Calculated properties

Nb/Ag(100) (single adatom)
functional: r²SCAN+rVV10
distance to the nearest Ag atom (at the easiest hop's saddle): 2.69 Å
height above the clean surface's outermost atom (at the easiest hop's saddle): 2.06 Å
Bader charge (at the easiest hop's saddle): 0.50 e
magnitude of its Hirshfeld spin moment (at the easiest hop's saddle): 3.58 μB